Formula	Symmetry	Method	Result
RuPd2Pt	P4mm	r²SCAN	mean Ru Bader volume 13.3 Å³; mean Pd Bader volume 14.7 Å³; mean Pt Bader volume 15.8 Å³
monoclinic K$_3$PaNp$_2$O$_9$	C2	r2SCAN+U	mean K Bader volume 18.5 Å³; mean Pa Bader volume 15.7 Å³; mean Np Bader volume 15.2 Å³; mean O Bader volume 15.5 Å³